PBEsol on r²SCAN geometries gives one impact of a neutral 50 eV Ne atom on bare monoclinic HfO2(-111) (incident along the normal, on a line that passes 0.80 Å from O 1.2 Å below the top and 1.59 Å from Hf 1.2 Å below the top, slab at 0 K) (remark: not checked against measurements; one trajectory, not a mean) a net reaction energy of the Ne impact, relaxed slab with Ne and all ejecta at rest, against the untouched slab and free projectile of 3.69 eV.